Computed values

Calculations on the (100) surface of ScMnGe in P4/nmm (9.5 Å film) with vdW-DF2 (remark: doubtful: it includes the strain energy of another functional's geometry) yield a surface energy per unit area of 1.46 J/m².
With vdW-DF2, we obtain for the (001) surface of BaIrGe in P213 (10.1 Å film) (remark: doubtful: it includes the strain energy of another functional's geometry) a surface energy per unit area of 0.74 J/m².
With r2SCAN meta-GGA, we obtain for the (101) facet of Ca₂ScPd₃ in P4/mmm (9.6 Å thick film) a surface energy per unit area of 1.25 J/m².
With DFT (PBEsol), we obtain for the (001) facet of MnGaSn in I4/mmm (12.2 Å thick film) a surface energy per unit area of 0.97 J/m².
Calculations on the (010) facet of LaRu₂B₂ in Fddd (4.5 Å thick film) with PET-OMAD-S (machine-learned potential) yield a surface energy per unit area of 1.70 J/m².
With r2SCAN meta-GGA, we obtain for the (110) facet of Sc₂IrAg in Fm-3m (4.6 Å thick film) a surface energy per unit area of 1.28 J/m².
Calculations on the (100) surface of LiFeN in Pmn21 (5.7 Å film) with DFT-LDA (remark: doubtful: it includes the strain energy of another functional's geometry) yield a surface energy per unit area of 2.27 J/m².
Calculations on the (100) facet of Ru₃Ir in Imm2 (6.8 Å thick film) with DFT (PBEsol) yield a surface energy per unit area of 3.82 J/m².
Calculations on the (110) facet of CoPt₂ in I4/mmm (5.7 Å thick film) with HSE06 hybrid DFT (remark: doubtful: it includes the strain energy of another functional's geometry) yield a surface energy per unit area of 2.08 J/m².
Calculations on the (100) facet of Ta₅Ru in C2/m (4.8 Å thick film) with r2SCAN meta-GGA yield a surface energy per unit area of 3.26 J/m².
Calculations on the (100) facet of Ag₂GaBS₄ in I-4 (13.7 Å thick film) with r2SCAN+rVV10 yield a surface energy per unit area of 0.89 J/m².
With r2SCAN+D3(BJ), we obtain for the (11-20) facet of Sc₅C in R-3m (9.8 Å thick film) (remark: doubtful: it includes the strain energy of another functional's geometry) a surface energy per unit area of 1.71 J/m².
With HSE06 hybrid DFT, we obtain for the (10-11) surface of CaTiO3 in R-3 (4.4 Å film) a surface energy per unit area of 0.91 J/m².
With HSE06 hybrid DFT, we obtain for the (100) facet of Co₃Pd in I4/mmm (5.4 Å thick film) (remark: doubtful: it includes the strain energy of another functional's geometry) a surface energy per unit area of 1.43 J/m².
Calculations on the (110) facet of LaYCu₂ in Fm-3m (12.4 Å thick film) with r2SCAN meta-GGA yield a surface energy per unit area of 0.97 J/m².
With HSE06 hybrid DFT, we obtain for the (11-20) facet of Ba₂H₃I in P-3m1 (8.9 Å thick film) a surface energy per unit area of 0.35 J/m².
Calculations on the (11-20) facet of Ge₉C in R3m (5.8 Å thick film) with r2SCAN meta-GGA yield a surface energy per unit area of 0.82 J/m².
With DFT-LDA, we obtain for the (010) surface of MgTe in Pmmn (14.0 Å film) (remark: doubtful: it includes the strain energy of another functional's geometry) a surface energy per unit area of 0.31 J/m².
With DFT (PBEsol), we obtain for the (110) facet of Ba₄GaO in Pmn2₁ (12.4 Å thick film) a surface energy per unit area of 0.43 J/m².
Calculations on the (010) facet of LaPd₈In₂ in P-1 (12.3 Å thick film) with r2SCAN+SOC (remark: doubtful: it includes the strain energy of another functional's geometry) yield a surface energy per unit area of 1.31 J/m².
With HSE06 hybrid DFT, we obtain for the (100) surface of Ta2SnSe4 in Imm2 (3.4 Å film) (remark: doubtful: it includes the strain energy of another functional's geometry) a surface energy per unit area of 0.81 J/m².
With r2SCAN+D3(BJ)-ATM+SOC, we obtain for the (10-10) facet of V₆Au in R-3 (16.1 Å thick film) (remark: doubtful: it includes the strain energy of another functional's geometry) a surface energy per unit area of 2.81 J/m².
Calculations on the (110) surface of YbPb in P4/mmm (12.5 Å film) with HSE06 hybrid DFT (remark: doubtful: it includes the strain energy of another functional's geometry) yield a surface energy per unit area of 0.50 J/m².
With r2SCAN meta-GGA, we obtain for the (110) facet of fergusonite LaNbO₄ (9.8 Å thick film) a surface energy per unit area of 1.06 J/m².
Calculations on the (100) facet of MgAuZn₂ in I-4m2 (12.2 Å thick film) with PET-MAD-S 1.6 (machine-learned potential) yield a surface energy per unit area of 1.00 J/m².
Calculations on the (100) facet of CaPtH₄ in Immm (11.6 Å thick film) with r2SCAN meta-GGA yield a surface energy per unit area of 0.61 J/m².
Calculations on the (101) facet of Y₃RuAu₂ in P4/mmm (9.9 Å thick film) with r2SCAN meta-GGA yield a surface energy per unit area of 1.44 J/m².
With HSE06 hybrid DFT, we obtain for the (11-20) facet of MgSc₄PdCu₂ in R-3m (11.7 Å thick film) (remark: doubtful: it includes the strain energy of another functional's geometry) a surface energy per unit area of 1.23 J/m².
With DFT (PBEsol), we obtain for the (10-10) facet of WCo in R-3m (6.2 Å thick film) a surface energy per unit area of 2.82 J/m².
Calculations on the (10-11) surface of SrLa2 in P-3m1 (9.3 Å film) with r2SCAN+D4 yield a surface energy per unit area of 0.66 J/m².
Calculations on the (11-20) facet of TiTa₂NbMo₄ in R-3m (9.0 Å thick film) with DFT (PBEsol) yield a surface energy per unit area of 2.76 J/m².
With r2SCAN meta-GGA, we obtain for the (100) facet of ordered Mg₀.₂Cd₀.₈O in I-4 (7.8 Å thick film) (remark: doubtful: it includes the strain energy of another functional's geometry) a surface energy per unit area of 1.64 J/m².